| crystal | case | theory | remark | defect level (+2/+1) above EV of 4H-SiC [eV] |
|---|---|---|---|---|
| H interstitial (H_i) near the interface, nitrided SiO2 on 4H-SiC polar faces | 1.1 Å into the amorphous SiO2 from interface 1, the Si face, (0001), of 4H-SiC against nitrided SiO2, bonded to 1 C at charge +2, bonded to 1 Si at charge -1 | TASK | one site in one model; one charge is only metastable; includes a wider rearrangement of the stack; the same calculation in HSE06 missed its lab check | -0.41 |